Simulation summary

α-cristobalite SiO2(101) with a single-silanol density of 4.9 nm⁻², band of the Si-O stretch of O bonded to Hf and Si (mixed with the bend of OH bonded to Hf and Si; Hf-O stretch of O bonded to Hf and Si; one mode per cell) at the reacting site before the step O-HfCl(OH)2* + H2O → O-Hf(OH)3* + HCl (earlier: HfCl4 binds at O-H and loses Cl as HCl, then H2O replaces the grafted group's Cl with OH, releasing HCl (twice)), 1.6 nm² cell
functional: rev-vdW-DF2
remark: such values missed their lab check in r2SCAN+rVV10
harmonic wavenumber: 1011 cm-1

Si2N2O-on-silicon system with (001) substrate orientation, Si atom (bonded to 4 N at 1.70 to 1.84 Å; 1.9 Å from the defect's centre; 3.6 Å into the amorphous Si2N2O from the other interface) at an N vacancy (charge +1; 4.6 Å into the amorphous Si2N2O from the interface) in a stack
functional: r2SCAN ΔSCF on HSE06 geometries
remark: atoms' shifts narrowly missed their lab check; one small model of the interface; the frozen core made Si's shifts 12% too large in test molecules; includes this model's interface dipole
core-level Si 2p binding-energy shift (relative to the mean line inside the Si without the defect): 3.40 eV

otherwise H-covered Ge(001)-2×1, reaction BCl3(g) → BCl2* + Cl* (dissociative adsorption; BCl2 goes to the Ge atom and Cl to the Sn atom) at neighbouring atoms of two dimers in one row (bare Ge and bare Sn), 2.56 nm² cell
functional: rev-vdW-DF2//r2SCAN+rVV10
remark: not checked against measurements
reaction energy (from the separated reactants to the product): -1.21 eV

Ni2Al3 [P-3m1], lanthanum substituting for nickel (La_Ni)
functional: optB86b-vdW on r2SCAN geometries
remark: not checked against measurements
solution energy (against bulk La and bulk Ni): 2.96 eV

Si-H bond scission in Si(SiH3)2(OH)-H by HF2⁻ and NH4⁺ in aqueous solution (model of silicon), 3 further explicit waters, etchant at 1 mol/L, its parts already together, associative path
functional: ωB97M-V/C-PCM//B3LYP-D4
remark: this method missed its lab check
Gibbs energy barrier at 25 °C (largest rise from the reactants or any minimum reached first): 75.7 kJ/mol
log10 of the Eyring rate per bond in s⁻¹ (25 °C, 1 mol/L of preassociated etchant): -0.5

β-Ga2O3 [C2/m], Ti on Ga's site next to interstitial H, charge +1, at a 6-fold site of Ga, C1 symmetry, atom: the defect's H, with 1 O as neighbours
functional: r2SCAN
on-site force constant (stiffest axis, with all other atoms held): 39.9 eV/Å²
on-site force constant (middle axis, with all other atoms held): 4.51 eV/Å²
on-site force constant (softest axis, with all other atoms held): 1.65 eV/Å²
harmonic zero-point energy with H less that with D: 89 meV

MgO [Fm-3m], magnesium vacancy (V_Mg), net spin 3 μB at charge +1 and 2 μB at charge 0
functional: DD-r2SCAN + one-dimensional multiphonon theory with HSE06 coupling
remark: the carrier changes its orbital on the way; from an extrapolated curve; such values missed their lab check badly, and real capture can be far faster
direct multiphonon capture cross-section at 300 K (hole capture at charge 0): 3.6e-15 cm²

clean a-Al2O3 slab, surface Al atom (bonded to 2 O, and to F and C of the adsorbate; 0.1 Å above the adsorbate-free surface's top heavy atom) beside reacted CF2 (split into CF (on Al and O) and F (on Al)), coverage 0.90 per nm²
functional: r2SCAN+rVV10
remark: one small patch, and a learned potential made the glass; other products may be lower
shortest bond length Al-O: 1.70 Å
longest bond length Al-O: 1.80 Å
bond length Al-F (to the adsorbate): 1.66 Å
bond length Al-C (to the adsorbate): 2.04 Å

chlorine-passivated Si(111) surface with one Cl per outermost Si atom, O atom (bonded to 2 Si of the surface) of reacted H2O2 (split into H2O (with no bond to the surface) and O (on Si)), coverage 0.87 per nm²
functional: r2SCAN ΔSCF on r2SCAN+rVV10 geometries
remark: not checked against measurements; other products may be lower
core-level O 1s binding-energy shift (relative to O bonded to H and O in gaseous H2O2): -4.11 eV
initial-state part of the O 1s shift (relative to O bonded to H and O in gaseous H2O2): -0.58 eV
final-state (screening) part of the O 1s shift (relative to O bonded to H and O in gaseous H2O2): -3.53 eV

vacant O site near the boundary between Al2O3 and In0.5Ga0.5As(110), 0.3 Å into the amorphous Al2O3 from interface 1, the upper (110) face of In0.5Ga0.5As against Al2O3, at a site bonded to 2 Al + 1 Ga
functional: HSE06
remark: one site in one model; the carrier is trapped on other atoms nearby
net spin moment (charge state +1): 1 μB
shortest distance across the vacancy, Al-Ga (charge state +1): 2.55 Å
largest Hirshfeld spin of one atom, on As (charge state +1): 0.68 μB

elementary step MoO2I2* + Si* → MoO2I* + SiI* on Mo(111)
functional: r2SCAN+rVV10//rev-vdW-DF2
remark: the same calculation in rev-vdW-DF2 missed its lab check; a bond is so stretched that an adsorbate may be little more than its pieces; no saddle, and the path may rise further; a reactant or product has no intact minimum
energy of the proposed path's top above the separately adsorbed reactants: 1.45 eV

ordered Hf0.5Zr0.5O2 [Pc], titanium substituting for hafnium neighboring scandium substituting for hafnium (Ti_Hf–Sc_Hf), polar orthorhombic phase, Hf and Zr in alternate (001) planes, charge 0, spin 1/2, about C1 symmetry, nucleus: Zr with 7 O at 2.03 to 2.26 Å, 3.16 Å from the atom with the most spin
functional: HSE06
remark: a lower, rearranged state exists
net spin on the atom (in its Voronoi cell): -0.004 electrons
net d spin on the atom (in its PAW sphere): -0.003 electrons

4H-SiC, magnesium substituting for silicon neighboring arsenic substituting for silicon (Mg_Si–As_Si), 4H polytype, charge 0, spin 1/2, on the quasi-cubic site of Si and the quasi-cubic site of Si, about C1 symmetry, nucleus: C with 4 Si at 1.88 to 1.90 Å, 2.87 Å from the atom with the most spin, the lower in isotropic coupling's size of 2 such
functional: r2SCAN on HSE06 geometries
net spin on the atom (in its Voronoi cell): 0.062 electrons

regular Si–Si bond carrying 2 additional H atoms, near the SiO2/Si-strained Si0.75Ge0.25(001) interface, 1.6 Å into the Si0.75Ge0.25 from interface 1
functional: HSE06
remark: one site in one model; shallow levels aren't counted; includes a wider rearrangement of the stack; its depth differs with its charge
stable charge across the gap of Si0.75Ge0.25: 0.00 e

Zn_i in amorphous GeO2, charge +1, Fermi level at mid-gap, mean over cells' lowest sites
functional: DD-PBE0 on r2SCAN geometries
remark: not checked against measurements; a learned potential made the glass; charge or spin leaves the guest in some cells; an electronic state is unsure; this method may prefer other sites
solution energy (against a free Zn atom): -1.18 eV

monoclinic P21/c HfO2 co-doped with Al (6.25%) and W (3.12%) on the cation sublattice, stress-free, one quasi-random Hf29Al2WO64 cell
functional: HSE06 on r2SCAN+rVV10 geometries
remark: not checked against measurements
highest filled level relative to the polar Pca21 phase's (aligned at the anions): 0.07 eV
lowest empty level relative to the polar Pca21 phase's (aligned at the anions): -0.12 eV

fluorinated w-ZnO(10-10) (11.9 F/nm²), ligand transfer F* + SiH2Cl2 → Cl* + SiH2FCl, which hands Cl to a top Zn atom (originally bonded to 4 F and 1 O), 1.34 nm² cell
functional: transition-state theory on HSE06-D3(BJ)//r2SCAN+rVV10
remark: r2SCAN+rVV10 missed its lab check on barriers; the surface is metastable, as it has a lower form
log10 of the rate of crossing the barrier in s⁻¹ (from the gas at 1 Torr, per free site, 150 °C): 0.6
log10 of the rate of crossing the barrier in s⁻¹ (from the gas at 1 Torr, per free site, 250 °C): 0.6
log10 of the rate of crossing the barrier in s⁻¹ (from the gas at 1 Torr, per free site, 350 °C): 0.7
log10 of the rate constant of crossing the barrier in s⁻¹ (from the adsorbed state, 150 °C): 5.7
log10 of the rate constant of crossing the barrier in s⁻¹ (from the adsorbed state, 250 °C): 6.8
log10 of the rate constant of crossing the barrier in s⁻¹ (from the adsorbed state, 350 °C): 7.6

dissociation of adsorbed SiH3SiH into adsorbed SiH3 and SiH on Ni/Si-terminated NiSi(010) (lattice parameters b < a < c)
functional: harmonic transition-state theory on rev-vdW-DF2
remark: this method missed its lab check on barriers; a pose with a barely broken bond is lower; the saddle has no imaginary mode on a rigid slab; the saddle is mainly another motion than the bond's breaking
log10 of the backward rate constant in s⁻¹ (300 °C, per site at unit coverages): 7.8

ZrO2 (polar orthorhombic, No. 29) doped with Ge and Sn on 6.25% and 6.25% of the cation sites respectively, stress-free, one quasi-random Zr28Ge2Sn2O64 cell
functional: r2SCAN+rVV10
remark: not checked against measurements
mean optical permittivity: 4.94

fluorinated (-111) facet of m-HfO2 (θ_F = 18.3 nm⁻²), surface Hf atom (bonded to 4 F and O, and to 2 N of the adsorbate; 0.4 Å above the adsorbate-free surface's top heavy atom) beside intact adsorbed Ta(NMe2)5, coverage 0.76 per nm²
functional: r2SCAN ΔSCF on r2SCAN+rVV10 geometries
remark: its lab check passed, but had no case like this; the surface is metastable, as it has a lower form; a bond of the surface opens; less sure for a transition metal in a compound
core-level Hf 4f7/2 binding-energy shift (relative to the substrate's own line): 0.75 eV
initial-state part of the Hf 4f7/2 shift (relative to the substrate's own line): 0.47 eV
final-state (screening) part of the Hf 4f7/2 shift (relative to the substrate's own line): 0.28 eV

RhAl [Pm-3m], yttrium diffusion via vacancies, on Al's site, paired with a vacancy of Al
functional: PBEsol on r2SCAN geometries
remark: not checked against measurements; an upper bound; activation energies built on it missed their lab check
migration barrier (in all three dimensions): 1.96 eV
top of the highest hop in which the guest moves (above the lowest guest-vacancy pair): 1.48 eV

the aqueous oxidation of the Si-Si bond of SiH(OH)-SiH2 in the ring SiH(OH)(SiH2)3 (a cluster model of amorphous silicon) by HO2⁻, 3 further explicit waters, etchant at 1 mol/L, multistep oxidation
functional: LC-ωPBE-D3(BJ)/SMD//B3LYP-D4
remark: this method missed its lab check
Gibbs energy barrier at 25 °C (largest rise from the reactants or any minimum reached first, even off the path): 48.5 kJ/mol
log10 of the Eyring rate per bond in s⁻¹ (25 °C, 1 mol/L of etchant): 4.3

wurtzite GaN [P63mc], rhenium substituting for gallium (Re_Ga), charge +2, 2 unpaired electrons, no free-carrier scattering, 1e20 defects/cm³, averaged over directions
functional: PBEsol (partly with r2SCAN force constants) + T-matrix and Boltzmann transport
remark: the same calculation in r2SCAN missed its lab check on dopants that give free carriers; the defect's scattering is probably a little low; leaves out scattering by the defect's spin or reorientation; from a small supercell, whose images affect the defect strongly
reduction of the lattice thermal conductivity at 300 K: 63 %
added thermal resistivity at 300 K: 7.6 m K/kW

reaction SiH3N(CH3)2* → N(CH3)2* + SiH3* on Ni-terminated δ-Ni2Si(100) (axes b < a < c) precovered with 2.9 PF3 per nm², 1.05 nm² cell
functional: r2SCAN+rVV10//rev-vdW-DF2
remark: the same calculation in rev-vdW-DF2 missed its lab check on clean surfaces' barriers
energy of the transition state relative to the gas-phase reactant: -1.44 eV
energy of the transition state less that on the clean surface, both relative to the gas: 0.18 eV